At the PBE level, TiSiO4 (F-43m) (+2.4% shear strain between [110] and [001]) shows an average nearest-neighbor distance ⟨d_NN⟩ of 1.660 angstrom, a minimum first-shell coordination distance d_min of Si of 1.632 angstrom and a longest center-to-vertex distance in the Si coordination polyhedron of 1.633 angstrom. At the PBE level, Cs2I6Sn (Fm-3m, cubic) (+1% biaxial strain in (110), no Poisson relaxation) shows an average nearest-neighbor distance ⟨d_NN⟩ of 3.212 angstrom, a minimum first-shell coordination distance d_min of I of 2.912 angstrom and a longest center-to-vertex distance in the I coordination polyhedron of 2.915 angstrom. According to r2SCAN, K2Se (Fm-3m, cubic) (with the lattice vectors of K2Te) has an average nearest-neighbor distance ⟨d_NN⟩ of 3.544 angstrom and a ⟨d⟩ from the Se site to its 8 NNs of 3.544 angstrom. At the PBE level, Ge2PdPt3Si2 (Pm, monoclinic) (with the lattice vectors of PdNi3Ge2Si2) shows an average nearest-neighbor distance ⟨d_NN⟩ of 2.396 angstrom and a ⟨d⟩ from the Pt site to its 10 NNs of 2.595 angstrom.